First-principles data

HSE06 hybrid DFT predicts that interstitial W in 2H-aluminum nitride (μ$_{i}$ = μ$_{i}$(pure element) for every species) (remark: a lower state may be missing; the guest may have taken a host atom's site; an unsure finite-size correction; a hybrid suits this metal reservoir poorly; not checked against measurements) has a formation energy at the VBM for charge state +5 of 1.12 eV. HSE06 hybrid DFT predicts that an adatom of S on the S face on free-standing monolayer MoSSe (Janus 2H) (remark: such sites, shapes and spins missed their lab check) has a μ$_{spin}$, net, at charge +1 of 1 Bohr magnetons and a μ$_{spin}$, net, at charge 0 of 0.0 Bohr magnetons. rev-vdW-DF2 predicts that the band of the O-H stretch of weakly hydrogen-bonded OH bonded to Si (the lower in wavenumber of 2 such; one mode per cell) at the reacting site after the step O-H* + HfCl4 → O-HfCl3* + HCl on (101) surface of α-cristobalite SiO$_{2}$ with 4.9 Q³ silanols/nm² (simulation cell of 1.6 nm²) (remark: the product may have lower forms) has a d$_{avg}$ of the bonds involved in the stretching mode of 0.981 Å. r2SCAN+rVV10 gives the ligand transfer O* + COF2 → O-COF* + F*, which hands F to a top Zn atom (originally bonded to 3 O) on adsorbate-free wurtzite ZnO(10$\bar{1}$0) (cell area 1.34 nm²) (remark: not checked against measurements) a ΔE‡ relative to the adsorbed state of 0.14 eV, a transition state energy with respect to the separated reactants of -1.35 eV and an activation barrier in the reverse direction of 1.05 eV.